Simulation summary

| formula | system | functional | remark | core-level Y 3d5/2 binding-energy shift (relative to the substrate's own line) [eV] |
|---|---|---|---|---|
| bare (111) slab of bixbyite-phase Y2O3 | surface Y atom (bonded to 5 O, and to O of the adsorbate; 0.8 Å below the adsorbate-free surface's top heavy atom) beside reacted acetylacetone (enol) (split into C5H7O2 (on Y) and H (on O)), θ = 0.52 nm⁻² | HSE06 ΔSCF on r²SCAN+rVV10 geometries | its lab check passed, but had no case like this; other products may be lower; less sure for a transition metal in a compound | 0.37 |